Calculated properties

According to MACE-MPA-0 (machine-learned potential), WRhPtNi in I-4m2 has a ΔHf of -0.27 eV atom⁻¹.